First-principles data

vacancy-ordered double perovskite Cs2PdCl6; PBE; volume per atom 32.8 Å³ per atom
ThIr5 in P6/mmm; r2SCAN; calculated density 18.75 g/cm^3; energy above the convex hull of competing phases 29 meV/atom; cohesive energy 7.39 eV per atom; DOS at the Fermi level 0.99 per eV per atom
Ra2LaTaO6 in C2/m; HSE06; magnetization M 0.00 μB per atom
KGaGeAs2 in P6_3mc; r2SCAN; volume per atom 25.4 Å³ per atom
FePdO4 in Cmmm; r2SCAN; magnetization M 0.00 μB per atom
Na2PdO2 in C2/m, without spin polarization; r²SCAN+rVV10; volume per atom 13.0 Å³ per atom
Ca2ScAsO6 in R-3; HSE06; magnetization M 0.00 μB per atom
BaPtSb in Pnma; r2SCAN; calculated density 9.51 g/cm^3; energy above the convex hull of competing phases 121 meV/atom; cohesive energy 4.39 eV per atom; DOS at the Fermi level 0.58 per eV per atom
CsSrLaWO6 in F-43m; HSE06; calculated E_g^dir 3.97 eV
BaCuN in C2/c; r2SCAN; calculated band gap 0.00 eV
inverse perovskite Eu3SnO; r2SCAN; magnetization M 4.20 μB per atom
CaVH4 in P4/mmm, without spin polarization; r2SCAN; volume per atom 8.5 Å³ per atom